Relaxed structures from a DFT study of the aqueous cleavage of the Ge-Ge bond of Ge(GeH3)2(OH)-GeH3 (a cluster model of germanium) by HF2⁻ with NH4⁺; 3 further explicit waters, its parts already together

They can include metastable forms and fragments. Learned potentials proposed many of the starting structures.

The reactants' complex (2 F, 4 Ge, 21 H, 1 N and 4 O atoms, singlet), relaxed in B3LYP-D4 in a continuum of water:
32
pbc="F F F"
O 1.608 0.872 -0.015
Ge 0.864 0.354 1.599
Ge 1.53 2.031 3.249
Ge 1.85 -1.854 1.959
Ge -1.568 0.296 1.28
F -1.297 2.246 -2.878
F -1.14 0.001 -3.351
N 0.958 -1.059 -1.908
O 0.279 3.126 -0.864
O -2.714 -1.632 -1.926
O -0.714 -2.964 -0.575
H 1.169 1.7 -0.332
H 3.067 2.127 3.346
H 0.975 3.417 2.857
H 0.971 1.655 4.638
H 2.535 -2.325 0.66
H 2.9 -1.823 3.088
H 0.754 -2.871 2.337
H -2.266 1.287 2.236
H -1.92 0.688 -0.168
H -2.131 -1.114 1.558
H -1.229 1.199 -3.099
H 0.495 -1.83 -1.382
H 1.759 -1.421 -2.432
H 1.271 -0.321 -1.228
H 0.255 -0.649 -2.558
H -0.306 3.392 -0.138
H -0.327 2.82 -1.578
H -3.166 -1.072 -1.277
H -2.178 -1.001 -2.465
H -0.789 -2.744 0.366
H -1.495 -2.53 -1

The products' complex (2 F, 4 Ge, 21 H, 1 N and 4 O atoms, singlet), relaxed in B3LYP-D4 in a continuum of water:
32
pbc="F F F"
O 0.034 0.409 0.146
Ge -1.248 0.328 -1.119
Ge -2.915 2.022 -0.538
Ge -1.696 -1.971 -1.842
Ge -2.101 -0.502 2.773
F 2.039 -1.232 -0.193
F -0.343 1.041 -2.557
N 3.61 0.78 0.522
O 2.099 -0.438 -2.752
O 0.647 -3.13 1.015
O 1.46 2.631 0.719
H 0.759 -0.263 0.018
H -2.24 3.083 0.347
H -4.072 1.351 0.216
H -3.429 2.659 -1.84
H -2.367 -2.74 -0.694
H -0.37 -2.637 -2.239
H -2.641 -1.905 -3.055
H -2.644 -1.048 1.444
H -3.074 -0.867 3.911
H -0.726 -1.127 3.063
H -1.967 1.027 2.687
H 1.404 3.252 -0.022
H 3.06 -0.086 0.261
H 2.935 1.575 0.611
H 4.099 0.637 1.411
H 2.09 -0.778 -1.826
H 1.3 0.117 -2.802
H -0.032 -2.636 1.498
H 1.183 -2.431 0.563
H 0.847 1.887 0.48
H 4.299 0.991 -0.207

An intermediate (2 F, 4 Ge, 21 H, 1 N and 4 O atoms, singlet), relaxed in B3LYP-D4 in a continuum of water:
32
pbc="F F F"
O 0.149 0.689 1.032
Ge 0.933 1.263 -0.489
Ge 3.372 1.04 -0.406
Ge -0.381 3.168 -1.285
Ge 2.172 -1.374 2.734
F 0.454 -0.108 -1.658
F -2.4 -2.771 0.252
N 0.294 -2.529 -0.131
O -2.124 0.023 -2.625
O -2.491 1.041 1.435
O -3.35 -0.709 -0.359
H 0.697 0.019 1.538
H 3.718 -0.455 -0.346
H 3.883 1.773 0.843
H 3.953 1.679 -1.679
H -1.85 2.947 -0.892
H -0.233 3.246 -2.812
H 0.17 4.443 -0.626
H 3.126 -2.577 2.294
H 1.888 -1.933 4.202
H 3.358 -0.398 3.164
H -2.857 -1.789 -0.039
H 0.751 -2.179 0.737
H 0.416 -1.811 -0.863
H -0.728 -2.673 0.04
H 0.735 -3.408 -0.419
H -1.18 -0.003 -2.365
H -2.295 0.951 -2.846
H -1.51 0.933 1.332
H -2.673 1.945 1.135
H -3.068 -0.026 0.321
H -2.931 -0.419 -1.22

An intermediate (2 F, 4 Ge, 21 H, 1 N and 4 O atoms, singlet), relaxed in B3LYP-D4 in a continuum of water:
32
pbc="F F F"
O -0.362 0.463 -1.869
Ge -0.48 1.095 0.176
Ge -1.984 -0.761 0.665
Ge 1.927 0.867 0.492
Ge -1.396 3.248 -0.516
F -0.615 1.656 2.149
F -2.439 0.41 -2.995
N 0.678 -2.083 -1.834
O -3.099 2.257 2.826
O 1.181 -2.795 0.842
O 3.919 -2.469 0.776
H 4.055 -1.545 0.507
H -2.048 -1.786 -0.485
H -1.51 -1.489 1.941
H -3.413 -0.234 0.925
H 2.584 2.265 0.546
H 2.225 0.158 1.829
H 2.598 0.068 -0.646
H -0.771 3.69 -1.857
H -1.116 4.34 0.537
H -2.924 3.152 -0.716
H 0.229 1.046 -2.368
H 1.565 -2.125 -2.345
H 0.84 -2.35 -0.833
H 0.286 -1.101 -1.883
H 0.017 -2.739 -2.262
H -3.625 1.62 2.319
H -2.164 2.038 2.586
H 2.158 -2.666 0.904
H 0.8 -2.135 1.441
H -1.485 0.444 -2.48
H 4.37 -2.541 1.631
